Within PET-OMat-S (machine-learned potential), a neutral Al vacancy in MgPt6Al (space group P4/mmm) (32-atom cell, from the pure elements) is found to have a formation energy of 3.42 eV.
Within rev-vdW-DF2, a neutral Sb-on-As antisite (site 6 of 6) in Ga5Al2As6Sb (space group Cm) (42-atom cell, from the pure elements) (remark: doubtful: it includes the strain energy of another functional's geometry) is found to have a formation energy of 0.63 eV.